formula, space group, case, functional, direction-averaged κL for 50 nm grains at 300 K from the phonon BTE with an MLIP [W/m·K]
KRu4Sb9Te3, R3, "temperature: 300, grain: 50", "Boltzmann equation in PET-MAD, on a structure that the potential relaxed and DFT didn't", 2.90
PtNiO3, R-3, "temperature: 300, grain: 50", "Boltzmann equation in PET-OMat, on a structure that the potential relaxed and DFT didn't", 7.64
Sn4In7Mg4Y3N18, P3, "temperature: 300, grain: 50", "Boltzmann equation in PET-MAD, on a structure that the potential relaxed and DFT didn't", 4.78
HgCuO2, C2/m, "temperature: 300, grain: 50", "Boltzmann equation in PET-OMat, on a structure that the potential relaxed and DFT didn't", 6.13
Nb3TiO6, R-3, "temperature: 300, grain: 50", "Boltzmann equation in PET-MAD, on a structure that the potential relaxed and DFT didn't", 3.48
Fe2CdO4, Fd-3m, "temperature: 300, grain: 50", "Boltzmann equation in PET-OMat, on a structure that the potential relaxed and DFT didn't", 4.68
CdSnAs2, I-42d, "temperature: 300, grain: 50", "Boltzmann equation in PET-MAD, on a structure that the potential relaxed and DFT didn't", 2.67
RuTe2, Pnnm, "temperature: 300, grain: 50", "Boltzmann equation in PET-MAD, on a structure that the potential relaxed and DFT didn't", 8.64